Simulation summary

| Crystal | Space group | Method | Cell length a [Å] | Lattice constant c [Å] |
|---|---|---|---|---|
| BVS4 | No. 82 | GGA-PBEsol | 5.056 | 9.089 |